Computed values

2×1-reconstructed Si(001), otherwise H-terminated, reaction AsH2C(CH3)3(g) → AsHC(CH3)3* + H* (dissociative adsorption) at the two atoms of one dimer (bare Si and bare Si), surface cell area 2.36 nm² | r²SCAN+rVV10 | length of the new As-Si bond in the product: 2.38 Å | length of the new H-Si bond in the product: 1.49 Å
2×1-reconstructed Si(001), otherwise H-terminated, reaction AsH3(g) → AsH2* + H* (dissociative adsorption; AsH2 goes to the Si atom and H to the Ge atom) at the two atoms of one dimer (bare Si and bare Ge), surface cell area 2.36 nm² | r²SCAN+rVV10 | length of the new As-Si bond in the product: 2.38 Å | length of the new H-Ge bond in the product: 1.54 Å